{"formula": "trigonal ordered HfS0.5Se1.5", "sg": "P3m1, trigonal", "case": "+2% biaxial strain in the (0001) plane", "xc": "MACE-MPA-0+D3(BJ) (machine-learned potential)", "energy relative to the unstrained cell [meV/atom]": 7.743, "mean in-plane stress, positive in tension [GPa]": 2.561}
{"formula": "orthorhombic TiZr2Sr3O9", "sg": "Cmmm, orthorhombic", "case": "+0.75% shear strain between [010] and [100]", "xc": "rigid-ion Morse (force field)", "energy relative to the unstrained cell [meV/atom]": 0.249, "shear stress [GPa]": 0.784}
{"formula": "Ba2SrTi3O9", "sg": "Cm", "case": "-1% biaxial strain in the (001) plane", "xc": "rigid-ion Morse (force field)", "remark": "doubtful", "energy relative to the unstrained cell [meV/atom]": 3.046, "mean in-plane stress, positive in tension [GPa]": -3.952}
{"formula": "BaSrHf2O6", "sg": "P4/mmm", "case": "-1.5% biaxial strain in the (001) plane", "xc": "DFT (PBEsol)", "remark": "doubtful", "energy relative to the unstrained cell [meV/atom]": 8.828}